{"compound": "ZnIn2Te3Se", "space_group": "Cm", "method": "r2SCAN", "orientationally averaged effective hole mass (harmonic average) [m_e]": 0.264, "mixing energy relative to ZnIn2Se4 and ZnIn2Te4 in the I-42m structure [meV/atom]": 8.297}
{"compound": "GaAl2P3", "space_group": "Imm2", "method": "PET-OMAD-S (machine-learned potential)", "enthalpy of formation [eV per atom]": -0.51}
{"compound": "ordered Sn0.25Si0.75O2", "space_group": "Immm", "system": "neutral V(Si) center (site 1 of 2), 36 atoms per supercell", "method": "LDA", "remark": "doubtful: the moment doesn't fit the electron count, so bands are partly filled on this k-mesh", "computed largest gap near EF [eV]": 3.497, "computed HOMO-LUMO gap [eV]": 0.000}
{"compound": "TaNbO5", "space_group": "Pmm2", "system": "neutral F(i) center, 28 atoms per supercell", "method": "PBE", "remark": "doubtful: the run may have ended in a false, metastable or unconverged electronic or spin state", "net magnetic moment of the simulation cell (spin only) [μ_B]": 0.003, "maximum spin magnetic moment on a single atom [μ_B]": 0.000}
{"compound": "La2Ru6Si3Ge", "space_group": "P-6m2", "method": "optB88-vdW", "electronic DOS in a window of about ±0.4 eV centered on the Fermi energy [states/eV per atom]": 0.846}
{"compound": "Li4Ga2AlInO8", "space_group": "C2", "method": "HSE06", "computed bandgap [eV]": 4.45}
{"compound": "Ga2SeS", "space_group": "P3m1", "system": "neutral Ga-on-Se antisite (site 2 of 2), 32-atom cell, from the pure elements", "method": "PET-MAD-S 1.6+D3(BJ) (machine-learned potential)", "ΔEf [eV]": 3.40}
{"compound": "TaW2", "space_group": "Fmmm", "method": "PBE", "electronic DOS in a window of about ±0.2 eV centered on the Fermi energy [states/eV per atom]": 0.436, "avg. Fermi velocity vF [10⁵ m/s]": 7.849}